HSE06 run on Y3Cu4Si4 (yttrium copper silicide) (C2/m) finished: electronic density of states near the Fermi level (within about 0.4 eV) = 0.180 states/eV per atom
r2SCAN+D3(BJ) run on Mg6In2N (magnesium indium nitride) (P4/mmm), neutral Ne_i defect, 36-atom cell finished: electronic density of states near the Fermi level (within about 0.4 eV) = 0.293 states/eV per atom
HSE06 run on Ba3SnN (Pm-3m), Bi substituting for Sn, 1 in 8 finished: electronic density of states near the Fermi level (within about 0.4 eV) = 0.984 states/eV per atom
r²SCAN run on Ge2C (I4_1/amd), neutral O_i defect, 30-atom cell finished: electronic density of states near the Fermi level (within about 0.4 eV) = 0.092 states/eV per atom
HSE06 run on BaSi2 (P6/mmm), neutral Zn interstitial, 36-atom cell finished: electronic density of states near the Fermi level (within about 0.4 eV) = 0.430 states/eV per atom
PBEsol run on TmFe4Cu3O12 (thulium iron copper oxide) (Im-3), Ni_Cu defect, 1 in 6 finished: electronic density of states near the Fermi level (within about 0.4 eV) = 0.793 states/eV per atom, near-EF spin polarization = -53.90 %, total magnetic moment per cell = 14.5 Bohr magnetons, highest spin magnetic moment among all atomic sites = 1.705 Bohr magnetons
HSE06 run on Sc-Mo-Al compound Sc2MoAl3 (R-3m), Hf_Sc defect, 1 in 16 finished: electronic density of states near the Fermi level (within about 0.4 eV) = 0.516 states/eV per atom
r2SCAN+SOC run on Ta6W5Al (C2/m) finished: electronic density of states near the Fermi level (within about 0.4 eV) = 0.665 states/eV per atom
LAK run on Zr3InN (zirconium indium nitride) (Cmcm), neutral V_In defect, 30-atom cell finished: electronic density of states near the Fermi level (within about 0.4 eV) = 0.556 states/eV per atom
optB88-vdW run on La-Ag-Zn compound La4Ag3Zn (P4/mmm) finished: electronic density of states near the Fermi level (within about 0.4 eV) = 1.089 states/eV per atom
HSE06+D3(BJ) run on Nb2W2Se7Te (P1), I_Se defect (site 3 of 7), 1 in 14 (remark: doubtful: the cells may differ in a second way, such as a distortion that only some of them made, so their differences needn't come from the stated change) finished: electronic density of states near the Fermi level (within about 0.4 eV) = 0.266 states/eV per atom
r2SCAN+D3(BJ)+SOC run on ScAuSn (P-62m) finished: electronic density of states near the Fermi level (within about 0.4 eV) = 0.473 states/eV per atom
revTPSS run on Rh-Ir-Al compound RhIrAl4 (P4/mmm), Ru_Rh defect, 1 in 4 finished: electronic density of states near the Fermi level (within about 0.4 eV) = 0.345 states/eV per atom
r2SCAN+D3(BJ) run on 1T-zirconium ditelluride (P-3m1), Ga_Zr defect, 25% Ga finished: electronic density of states near the Fermi level (within about 0.4 eV) = 0.393 states/eV per atom
rev-vdW-DF2 run on MgSc2Br6 (C2/m), neutral Sc vacancy, 27-atom cell finished: electronic density of states near the Fermi level (within about 0.4 eV) = 0.455 states/eV per atom
AM05 run on L12 Ni3Fe (Pm-3m), Ca substituting for Fe, 1 in 8 finished: electronic density of states near the Fermi level (within about 0.4 eV) = 0.846 states/eV per atom, near-EF spin polarization = -51.92 %, total magnetic moment per cell = 33.52 Bohr magnetons, highest spin magnetic moment among all atomic sites = 2.827 Bohr magnetons
HSE06 run on Zr3Ti3NbN7 (zirconium titanium niobium nitride) (Cm), C_N defect (site 1 of 7), 1 in 21 finished: electronic density of states near the Fermi level (within about 0.4 eV) = 0.300 states/eV per atom
HSE06 run on Nb2W8Mo (C2/m) finished: electronic density of states near the Fermi level (within about 0.4 eV) = 0.322 states/eV per atom
HSE06 run on Ca-Rh-In compound CaRhIn4 (Pmma), Zn_In defect (next to 2 Ca, 8 In and 2 Rh), 1 in 16 finished: electronic density of states near the Fermi level (within about 0.4 eV) = 0.253 states/eV per atom
HSE06 run on La-Pd compound LaPd (P2_1/m) finished: electronic density of states near the Fermi level (within about 0.4 eV) = 0.623 states/eV per atom
r²SCAN run on Y-Co-Zn compound Y2Co2Zn (Immm), Cu_Co defect, 1 in 12 (remark: doubtful) finished: electronic density of states near the Fermi level (within about 0.4 eV) = 0.765 states/eV per atom, near-EF spin polarization = -21.75 %, total magnetic moment per cell = 4.383 Bohr magnetons, highest spin magnetic moment among all atomic sites = 1.067 Bohr magnetons
vdW-DF2 run on orthorhombic platinum silicide (Pnma), Sn_Pt defect, 1 in 16 finished: electronic density of states near the Fermi level (within about 0.4 eV) = 0.302 states/eV per atom
v2-sregTM run on HfWSi (hafnium tungsten silicide) (Pnma), Sc_Hf defect, 1 in 8 finished: electronic density of states near the Fermi level (within about 0.4 eV) = 0.361 states/eV per atom
r2SCAN+SOC run on TaMoN (tantalum molybdenum nitride) (P4/nmm), Ag_Ta defect, 1 in 8 finished: electronic density of states near the Fermi level (within about 0.4 eV) = 0.301 states/eV per atom
HSE06 run on CsCl-type BeCu, Si_Be defect, 1 in 16 finished: electronic density of states near the Fermi level (within about 0.4 eV) = 0.203 states/eV per atom
SG4 run on Hf3TiVN5 (hafnium titanium vanadium nitride) (R3m) finished: electronic density of states near the Fermi level (within about 0.4 eV) = 0.469 states/eV per atom
HSE06 run on Sc-Ru-Co compound Sc4Ru3Co (I4/mmm), neutral V_Sc defect, 32-atom cell finished: electronic density of states near the Fermi level (within about 0.4 eV) = 0.515 states/eV per atom
rev-vdW-DF2 run on WAlO4 (tungsten aluminum oxide) (Cmmm) finished: electronic density of states near the Fermi level (within about 0.4 eV) = 0.205 states/eV per atom
HSE12s run on Ca-Rh-Pt compound Ca2Rh3Pt (R-3m) finished: electronic density of states near the Fermi level (within about 0.4 eV) = 0.489 states/eV per atom
r²SCAN run on Y-Rh-Pt compound YRhPt2 (P4/mmm), neutral V_Pt defect, 32-atom cell finished: electronic density of states near the Fermi level (within about 0.4 eV) = 0.820 states/eV per atom
r2SCAN+rVV10 run on ZrWGe (zirconium tungsten germanide) (Pnma), neutral He_i defect, 24-atom cell finished: electronic density of states near the Fermi level (within about 0.4 eV) = 0.397 states/eV per atom
PBEsol run on V-Cr-Co compound V4CrCo (P4/mmm) finished: electronic density of states near the Fermi level (within about 0.4 eV) = 1.048 states/eV per atom